Computed values

Formula, Space group, System, Functional, Remark, Result
InS, "I4/mmm, no. 139", -, "the study of doping limits (r²SCAN, against HSE06's band edges)", -, E_CBM − E_pin for n-type doping -0.28 eV; p-type dopability limit above the valence band edge 0.17 eV
inverse spinel In2MgS4(011) slab, "Imma, no. 74", -, DFT (LDA), may be polar, specific surface energy 1.1 J/m²
FeRhSb4, "P-1, no. 2", -, DFT-r2SCAN, -, volume 22 A^3/atom
Gd2O5Zr(310) slab, "C2/c, no. 15", -, DFT-r2SCAN, -, valence band maximum below the vacuum level 5.5 eV
BaGa3Zn(100) slab, "I4mm, no. 107", -, DFT-r2SCAN, -, specific surface energy 0.8 J/m²
η6-Cu5Sn4, -, -, DFT-r2SCAN, -, ρ 8.37 g/cm³; energy relative to competing phases 27 meV/atom; crystal binding energy relative to isolated atoms 3.59 eV atom⁻¹; density of states at the Fermi energy 0.32 per eV per atom
laitakarite (Bi4Se3), R-3m, -, r²SCAN+rVV10, -, computed VBM–CBM gap 0.0 eV
CuDyGe(0001) slab, "P6_3mc, no. 186", -, "RPA, on RPBE's structures", -, ΔE_ads of CO at the RPA level -2.74 eV
Bi8HfPd8Y7(210) slab, "F-43m, no. 216", -, DFT-r2SCAN, -, specific surface energy 1.1 J/m²
O32ScV8Y7, "I-4, no. 82", -, r²SCANh, -, enthalpy of formation -3.3 eV atom⁻¹
NdSe2Tl, "R-3m, no. 166", "gap: HSE06, wavelength: 589, thickness: 500", r²SCAN with independent particles and HSE06's gap, -, polarization anisotropy of the absorption onset 0.14 eV; optical absorption coefficient α at 589 nm 0.00 per μm; theoretical maximum solar cell efficiency for a film 500 nm thick 6.3 %; electronic contribution to the relative permittivity at the independent-particle level 7.38
CuSb3Ti2, "P-4m2, no. 115", -, DFT-r2SCAN, -, enthalpy of formation -0.3 eV atom⁻¹
AgCu2Y2, "Cmmm, no. 65", -, DFT-r2SCAN, -, volume 20 A^3/atom
Al2Fe3Y, "Cmmm, no. 65", -, DFT-r2SCAN, -, ρ 5.37 g/cm³; energy relative to competing phases 51 meV/atom; crystal binding energy relative to isolated atoms 4.46 eV atom⁻¹; density of states at the Fermi energy 0.53 per eV per atom
Ga2Nb3(101) slab, "P4/mbm, no. 127", -, DFT-r2SCAN, -, WF 3.9 eV
Hf3Zr2Ge3, Cmcm, (100) surface, DFT-r2SCAN, -, specific surface energy 2.1 J/m²